First-principles data

r2SCAN run on monoclinic ordered Ga0.25Al0.25In0.5Sb (space group Cm) (remark: without LO-TO splitting) finished: highest zone-center phonon = 307 cm-1
HSE06+D3(BJ) run on monoclinic MoSTe (space group Cm), uniaxial strain ∥ [010]: -3% finished: calculated smallest direct gap = 1.601 eV, energy relative to the unstrained cell = 11.69 meV/atom, uniaxial stress, positive in tension = -6.435 GPa
r2SCAN run on rhombohedral CdIn2SiO6 (space group R-3) finished: hole mass (harmonic mean over directions) = 1.598 m_e, shear modulus (Hill average) = 76.92 GPa, Young's modulus (Hill average) = 200.1 GPa, elastic constant C11 = 330.0 GPa, elastic constant C12 = 149.8 GPa
PBEsol run on orthorhombic Ga2BN2P (space group Imm2) finished: calculated band gap = 1.21 eV
r2SCAN+D3(BJ)-ATM run on monoclinic ordered CuAl0.5In0.5W2O8 (space group C2) finished: electron effective mass = 1.62 m_e
HSE06 run on CsHS3 (space group P21) finished: bulk modulus = 7 GPa
PBEsol run on rhombohedral ScTiFeRe3 (space group R3m) finished: volume = 15.6 Å³/atom
r2SCAN+D3(BJ)-ATM run on high-pressure delta-vanadia, (010) in-plane biaxial strain of +1.5% finished: energy relative to the unstrained cell = 3.897 meV/atom, mean in-plane stress, positive in tension = 4.052 GPa
PET-MAD-S 1.6 (machine-learned potential) run on tetragonal In2Ga3AlP6 (space group P-4m2) finished: lowest optical phonon at the zone centre (negative if imaginary) = 55.27 cm⁻¹, mean lattice thermal conductivity at 300 K = 32.96 W/(m K), lattice thermal conductivity across the c axis at 300 K = 38.22 W/(m K), lattice thermal conductivity along the c axis at 300 K = 22.45 W/(m K), mean lattice thermal conductivity at 300 K with a single isotope of each element = 33.82 W/(m K)
MACE-MPA-0 (machine-learned potential) run on orthorhombic NbAu5 (space group Cmmm) (remark: doubtful: it relaxed to a cell whose proportions differ from the given one's by over 8%) finished: shear modulus (Hill average) = 29.14 GPa, Young's modulus (Hill average) = 81.90 GPa, Poisson's ratio (Hill average) = 0.405, longitudinal speed of sound in a polycrystal = 3.330 km/s, transverse speed of sound in a polycrystal = 1.330 km/s, elastic Debye temperature = 170.8 K
PBEsol run on rhombohedral ordered K2Se0.5Te0.5 (space group R-3m) finished: shear modulus (Hill average) = 7.59 GPa, Young's modulus (Hill average) = 19.61 GPa, elastic constant C11 = 25.18 GPa, elastic constant C12 = 10.75 GPa, elastic constant C13 = 10.96 GPa
PET-MAD-S 1.6 (machine-learned potential) run on HfNb3C2P2 (space group P3m1) finished: bulk modulus = 198 GPa
LDA+SOC run on trigonal BaCo2F6 (space group P-31m) finished: calculated band gap = 0.00 eV
r2SCAN+D3(BJ) run on trigonal Hf2PtS6 (space group P-3m1), uniaxial [11-20] strain of +2%, laterally clamped finished: lowest optical phonon at the zone centre (negative if imaginary) = 19.98 cm⁻¹
HSE06 run on orthorhombic PbGe2Si5 (space group Pmm2) finished: calculated band gap = 0.42 eV
vdW-DF run on CaLa2SnN (space group P4/mmm) finished: density of states within about 0.4 eV of the Fermi level = 0.523 states/eV per atom